First-principles data

BaPd2Sn intermetallic in Pnma / DFT-r2SCAN / intermediate principal plasma energy normalized to the largest 0.89 / solar absorption efficiency of a flat surface 50 % / daylight transmittance at a film thickness of 200 nm 0.00 % / plasmonic figure of merit −ε′/ε″ at 555 nm 0.03 / R(555 nm) 51 % / reflectance contrast between polarisations at 555 nm 9 points